platinum, substitutional gallium impurity (GaPt), 1 out of 27 by PBE => energy of substitution -1.69 eV
B2 ruthenium aluminide(1 1 0) slab, film 12.6 angstroms in thickness by PW91 (remark: doubtful: it includes the strain energy of another functional's geometry) => E_surf 2.21 J/m2
HfS4Sn (P2/m) by PBE+D3(BJ) => cell volume per atom 22.2 Å3/atom
STe5Zr3 (P3m1) by PBE+D3(BJ) => density of electronic states g(E) within roughly 0.4 eV on either side of the Fermi level 0.323 states/eV per atom
ordered Ga0.5Al0.5As(11-20) slab (P3m1), film 6.0 angstroms in thickness by WC => electron affinity (EA) 4.46 eV
ordered Sn0.25Ge0.75I2 (R-3m) by LDA => formation energy -0.72 eV/atom
WMoSe4 (P-6m2), neutral W vacancy, 24-atom cell by LDA (remark: doubtful: the moment doesn't fit the electron count, so bands are partly filled on this k-mesh) => total magnetic moment per cell 0.584 μB, maximum atom-resolved spin moment 0.062 μB
Nb2TiC3 (P-3m1), N substituting for C (next to 6 Nb), 16.7% N by LAK => density of electronic states g(E) within roughly 0.4 eV on either side of the Fermi level 0.370 states/eV per atom
AgAuCa2Sb4 (P-4m2), neutral gold vacancy (VAu), 32-atom supercell by PBEsol => average outward relaxation of the first-neighbor shell around the defect -0.039 Å, greatest distance moved by any host atom 0.124 Å
AuGa(0 0 1) slab (Pnma), film 9.7 angstroms in thickness by PBE => average nearest-neighbor distance 2.663 Å, slab thickness between the outermost nuclei 8.702 Å, minimum interatomic distance 2.634 Å
Ga2AlP2As (P3m1), neutral Al-on-Ga antisite (next to 3 As and 1 P), 24-atom cell by HSE06@PBE => calculated maximum gap around the Fermi energy 1.985 eV, calculated energy gap between occupied and unoccupied states 1.985 eV
alpha-silver gallium oxide, nitrogen at the oxygen position (NO), 1 out of 14 by PBEsol+D3(BJ) (remark: doubtful: it includes the strain energy of another functional's geometry) => energy of substitution 4.10 eV
zinc-blende AlAs (F-43m), (110) surface, 12.2 Å film by LAK => E_vac − E_VBM 5.68 eV [expt.: AlAs (F-43m): ionisation energy = 6 eV]
2H-copper aluminum oxide(11-20) slab, film 7.1 angstroms in thickness by HSE06 => calculated bandgap 2.95 eV
ordered Cd0.25Zn0.75S0.5Te0.5 (Cmm2) by PBE => ρ_calc 5.000 g/cc, average nearest-neighbor distance 2.496 Å, unit cell dimension a 8.362 Å, lattice parameter b 8.442 Å, length of lattice vector c 5.908 Å, S–neighbour distance averaged over the 4 closest atoms 2.470 Å
AuGaZn (P31m) by PBEsol => density of electronic states g(E) within roughly 0.4 eV on either side of the Fermi level 0.278 states/eV per atom
HfN3NbZr(11-20) slab (P3m1), film 6.4 angstroms in thickness by r2SCAN => vacuum work function 3.09 eV
KLaO6Zr2 (I-42m) by PBEsol => cell volume per atom 13.7 Å3/atom
ordered InP0.2As0.8 (Cm) by PET-OMat-S+D3(BJ) (machine-learned potential) => bulk modulus B 56 GPa
yttrium oxide (R-3c) by SCAN (remark: doubtful: it includes the strain energy of another functional's geometry) => formation energy -3.93 eV/atom [expt.: Y2O3 (Ia-3): formation enthalpy = -1905.3 kJ/mol, or -3.9494 eV/atom (298 K)]
ordered W0.5Mo0.5SeTe (P-6m2), antimony at the molybdenum position (SbMo), 1 out of 4 by rev-vdW-DF2 => unit cell dimension a 3.518 Å, length of lattice vector c 13.30 Å, average bond length at the dopant site (6 nearest neighbors) 2.733 Å, lattice volume change on a per-atom basis 4.010 %
Al2InN3, (11-20) film, film thickness ~10 Å, plane indexed on the ordered lattice, Y replacing the outermost In atoms by PBE => E_vac − E_VBM 4.01 eV
dhcp cobalt(10-10) slab (P6_3/mmc), film 4.3 angstroms in thickness by PBE => vacuum work function 4.87 eV [expt.: Co (hcp, P63/mmc): work function = 5 eV]
rock-salt cesium chloride(0 0 1) slab (Fm-3m), film 10.3 angstroms in thickness by PBE+D3(BJ) => electron affinity (EA) 1.00 eV